LDA on r²SCAN+rVV10 geometries predicts that a freestanding (001)-oriented ZrO2 thin film 2 cation layers thick, cut from the ferroelectric orthorhombic Pca2_1 phase (bulk polarization along c, 1×2 supercell, transfer of 1 O²⁻ per 53 Å² cell to the positive termination from the negative one, polarity assigned as cleaved) (remark: not checked against measurements; the film left that phase as it relaxed, and what it became depends on the search) has a surface excess energy per unit area relative to the parent crystal, averaged over both sides of 1.314 J/m², an energy above the bulk monoclinic (P21/c) polymorph of 1134.7 meV per cation and a vacuum level on the side the polarization points toward minus that on the opposite side of 0.00 eV. LDA on r²SCAN+rVV10 geometries predicts that a freestanding (101)-oriented Hf0.5Zr0.5O2 thin film 8 cation layers thick, cut from the ferroelectric orthorhombic Pca2_1 phase (c-axis polarization, alternating hafnium and zirconium planes, HCl uptake of 3 per 37 Å² per side) (remark: not checked against measurements; includes the effect of the field from its faces' net charge; it may have no barrier to the lower form; only metastable) has a surface excess energy per unit area relative to the parent crystal and gaseous HCl at 0 K, averaged over both sides of -0.220 J/m² and an excess energy over the bulk monoclinic (P21/c) polymorph and free HCl molecules at 0 K of -20.0 meV per cation. r²SCAN+rVV10 predicts that a freestanding (101)-oriented HfO2 thin film 8 cation layers thick, cut from the ferroelectric orthorhombic Pca2_1 phase (polar axis along c, 3 HCl adsorbed on each surface per 36 Å² cell) (remark: not checked against measurements; includes the effect of the field from its faces' net charge; it may have no barrier to the lower form; only metastable) has a surface excess energy per unit area relative to the parent crystal and gaseous HCl at 0 K, averaged over both sides of 0.194 J/m², an excess energy over the bulk monoclinic (P21/c) polymorph and free HCl molecules at 0 K of 100.0 meV per cation and an energy relative to the most stable structure found for this film of 117 meV per cation.